| crystal | space group | system | theory | surface energy [J/m2] |
|---|---|---|---|---|
| orthorhombic Mg<sub>2</sub>Rh<sub>3</sub>Si(010) surface | Cmmm | 12.7 Å film | PET-OMAD-S (machine-learned potential) | 1.9 |